DFT results

[HISS] V_O near the m-HfO2(001)/a-SiO2 interface, z = 2.0 Å into amorphous SiO2, with z = 0 at interface 1 (remark: one site in one model; a nearby site is lower; a lower state of another sort isn't counted; the same calculation in HSE06 missed its lab check): transition level above valence band of monoclinic HfO2 (+2/0) = 4.91 eV